Calculated properties

An O atom (neighbours Ga at 1.86 Å (which has 4 O), In at 2.07 Å (4 O), In at 2.23 Å (6 O); 2.83 Å from the defect) at an O vacancy (charge +1; the missing O was bonded to 1 In, 1 Ga and 2 Zn; nearest metals Ga at 1.8 Å, Zn at 2.0 Å, In at 2.3 Å, Zn at 2.6 Å and Ga at 3.5 Å) in amorphous InGaZnO4 of low density (5.53 g/cm³) was studied in LAK on r²SCAN geometries (remark: a learned potential made the glass; this form is never the stable one in HSE06), where its s-orbital spin population in the atom's PAW sphere equals 0.007 electrons and its p component of the local spin magnetization in the PAW sphere equals 0.064 electrons.